cubic Cr3 Te1 (space group Fm-3m)
functional: PET-OMat-S (machine-learned potential)
average volume per atom: 14.1 Å^3/atom

cubic C (space group Fd-3m), +3% [001] uniaxial strain
functional: DFT-PBE
ε(0): 5.9
experimental value: C (diamond, Fd-3m): static permittivity = 5.5 (undoped)

Co4Ni3Cu (space group Pmmm)
functional: EAM (force field)
average volume per atom: 11.1 Å^3/atom

tetragonal Al1 Ta1 (space group P4/mmm)
functional: DFT (r2SCAN)
lowest optical phonon frequency at Γ (imaginary shown as negative): 225.6 cm-1